[r2SCAN] Hf4IrNi3 in Pmm2, #25: imaginary part of the interband dielectric function at 0.5 eV = 80, imaginary part of the interband dielectric function at 0.75 eV = 59, imaginary part of the interband dielectric function at 1 eV = 46, imaginary part of the interband dielectric function at 1.25 eV = 31, imaginary part of the interband dielectric function at 1.5 eV = 24, imaginary part of the interband dielectric function at 2 eV = 19
[r2SCAN] Hf2GeN in P63/mmc: imaginary part of the interband dielectric function at 0.5 eV = 45, imaginary part of the interband dielectric function at 0.75 eV = 39, imaginary part of the interband dielectric function at 1 eV = 28, imaginary part of the interband dielectric function at 1.25 eV = 25, imaginary part of the interband dielectric function at 1.5 eV = 22, imaginary part of the interband dielectric function at 2 eV = 16
[r2SCAN] MgNi2Sc2 in P4/mbm, #127: imaginary part of the interband dielectric function at 0.5 eV = 92, imaginary part of the interband dielectric function at 0.75 eV = 59, imaginary part of the interband dielectric function at 1 eV = 36, imaginary part of the interband dielectric function at 1.25 eV = 29, imaginary part of the interband dielectric function at 1.5 eV = 20, imaginary part of the interband dielectric function at 2 eV = 14
[r2SCAN] Pd3V2 in I4/mmm, #139: imaginary part of the interband dielectric function at 3 eV = 19, imaginary part of the interband dielectric function at 5 eV = 8.0
[r2SCAN] Ag3Ga3In in P6_3/mmc, #194: imaginary part of the interband dielectric function at 0.5 eV = 181, imaginary part of the interband dielectric function at 0.75 eV = 87, imaginary part of the interband dielectric function at 1 eV = 63, imaginary part of the interband dielectric function at 1.25 eV = 40, imaginary part of the interband dielectric function at 1.5 eV = 26, imaginary part of the interband dielectric function at 2 eV = 15
[r2SCAN] B2GdRh3 in P6/mmm, #191: imaginary part of the interband dielectric function at 0.5 eV = 35, imaginary part of the interband dielectric function at 0.75 eV = 31, imaginary part of the interband dielectric function at 1 eV = 24, imaginary part of the interband dielectric function at 1.25 eV = 28, imaginary part of the interband dielectric function at 1.5 eV = 26, imaginary part of the interband dielectric function at 2 eV = 16
[r2SCAN] As2MgNi7 in I4/mmm, #139: imaginary part of the interband dielectric function at 3 eV = 9.9, imaginary part of the interband dielectric function at 5 eV = 5.7
[r2SCAN] Hf2MnAg in P4/mmm: imaginary part of the interband dielectric function at 3 eV = 20, imaginary part of the interband dielectric function at 5 eV = 9.2
[r2SCAN] AgMgZn2 in I-4m2, #119: imaginary part of the interband dielectric function at 0.5 eV = 56, imaginary part of the interband dielectric function at 0.75 eV = 102, imaginary part of the interband dielectric function at 1 eV = 55, imaginary part of the interband dielectric function at 1.25 eV = 31, imaginary part of the interband dielectric function at 1.5 eV = 26, imaginary part of the interband dielectric function at 2 eV = 23
[r2SCAN] AlCoV6 in Pm-3, #200: imaginary part of the interband dielectric function at 3 eV = 16, imaginary part of the interband dielectric function at 5 eV = 9.4
[r2SCAN] Y2C in Cmcm: imaginary part of the interband dielectric function at 3 eV = 7.5, imaginary part of the interband dielectric function at 5 eV = 5.7
[r2SCAN] HfTiZn4 in F-43m: imaginary part of the interband dielectric function at 3 eV = 12, imaginary part of the interband dielectric function at 5 eV = 9.4
[r²SCAN+rVV10] Ag2AuTe2 in C2/m, #12: imaginary part of the interband dielectric function at 0.5 eV = 1.2, imaginary part of the interband dielectric function at 0.75 eV = 6.1, imaginary part of the interband dielectric function at 1 eV = 16, imaginary part of the interband dielectric function at 1.25 eV = 24, imaginary part of the interband dielectric function at 1.5 eV = 14, imaginary part of the interband dielectric function at 2 eV = 9.7
[r2SCAN] Au3LaSi in I4mm, #107: imaginary part of the interband dielectric function at 0.5 eV = 23, imaginary part of the interband dielectric function at 0.75 eV = 24, imaginary part of the interband dielectric function at 1 eV = 32, imaginary part of the interband dielectric function at 1.25 eV = 36, imaginary part of the interband dielectric function at 1.5 eV = 39, imaginary part of the interband dielectric function at 2 eV = 12
[r2SCAN] RhPdCuSn in F-43m: imaginary part of the interband dielectric function at 0.5 eV = 39, imaginary part of the interband dielectric function at 0.75 eV = 20, imaginary part of the interband dielectric function at 1 eV = 13, imaginary part of the interband dielectric function at 1.25 eV = 15, imaginary part of the interband dielectric function at 1.5 eV = 14, imaginary part of the interband dielectric function at 2 eV = 13
[r²SCAN+rVV10] Sb2Sn2Te5 in P-3m1, #164: imaginary part of the interband dielectric function at 0.5 eV = 37, imaginary part of the interband dielectric function at 0.75 eV = 42, imaginary part of the interband dielectric function at 1 eV = 41, imaginary part of the interband dielectric function at 1.25 eV = 48, imaginary part of the interband dielectric function at 1.5 eV = 51, imaginary part of the interband dielectric function at 2 eV = 36
[r2SCAN] Au2CaPd5 in I4/mmm, #139: imaginary part of the interband dielectric function at 0.5 eV = 93, imaginary part of the interband dielectric function at 0.75 eV = 46, imaginary part of the interband dielectric function at 1 eV = 31, imaginary part of the interband dielectric function at 1.25 eV = 23, imaginary part of the interband dielectric function at 1.5 eV = 19, imaginary part of the interband dielectric function at 2 eV = 15
[r2SCAN] B4TaTi in Immm, #71: imaginary part of the interband dielectric function at 0.5 eV = 29, imaginary part of the interband dielectric function at 0.75 eV = 30, imaginary part of the interband dielectric function at 1 eV = 25, imaginary part of the interband dielectric function at 1.25 eV = 20, imaginary part of the interband dielectric function at 1.5 eV = 18, imaginary part of the interband dielectric function at 2 eV = 16
[r2SCAN] IrNb6W in Amm2, #38: imaginary part of the interband dielectric function at 0.5 eV = 108, imaginary part of the interband dielectric function at 0.75 eV = 83, imaginary part of the interband dielectric function at 1 eV = 70, imaginary part of the interband dielectric function at 1.25 eV = 52, imaginary part of the interband dielectric function at 1.5 eV = 40, imaginary part of the interband dielectric function at 2 eV = 28
[r2SCAN] AuGa2Rh3 in P4/mmm, #123: imaginary part of the interband dielectric function at 3 eV = 11, imaginary part of the interband dielectric function at 5 eV = 5.5
[r2SCAN] B16Ni5 in Pmma, #51: imaginary part of the interband dielectric function at 0.5 eV = 49, imaginary part of the interband dielectric function at 0.75 eV = 32, imaginary part of the interband dielectric function at 1 eV = 30, imaginary part of the interband dielectric function at 1.25 eV = 31, imaginary part of the interband dielectric function at 1.5 eV = 23, imaginary part of the interband dielectric function at 2 eV = 15
[r2SCAN] Al2GaIr2NiZr3 in Amm2, #38: imaginary part of the interband dielectric function at 3 eV = 17, imaginary part of the interband dielectric function at 5 eV = 11
[r2SCAN] MgNiSn3 in C2/m, #12: imaginary part of the interband dielectric function at 0.5 eV = 116, imaginary part of the interband dielectric function at 0.75 eV = 89, imaginary part of the interband dielectric function at 1 eV = 58, imaginary part of the interband dielectric function at 1.25 eV = 40, imaginary part of the interband dielectric function at 1.5 eV = 34, imaginary part of the interband dielectric function at 2 eV = 22
[r2SCAN] IrNi4Pt4 in I4/mmm, #139: imaginary part of the interband dielectric function at 0.5 eV = 135, imaginary part of the interband dielectric function at 0.75 eV = 91, imaginary part of the interband dielectric function at 1 eV = 58, imaginary part of the interband dielectric function at 1.25 eV = 44, imaginary part of the interband dielectric function at 1.5 eV = 39, imaginary part of the interband dielectric function at 2 eV = 28